DFT results

LDA run on wurtzite ZnO with Ca on 25% of the cation sites, (0001) film at -2% biaxial strain, one quasi-random Zn36Ca12O48 cell, uniform polarization reversal through the layered hexagonal structure (remark: not checked against measurements) finished: energy barrier for polarization reversal = 206.7 meV per formula unit, ΔE(reversed − initial), same dopant site occupancy = 5.6 meV per formula unit, half the switched polarization along c = 84.0 μC/cm²